We ran CCSD(T)//ωB97X-D3(BJ) on the gas-phase dissociative ionization e⁻ + MoO2(OEt) → MoO(OEt)⁺ + O + 2 e⁻ (remark: not checked against measurements; some of this molecule's thresholds have a large triples correction) and found that its 0 K thermochemical threshold energy is 14.06 eV.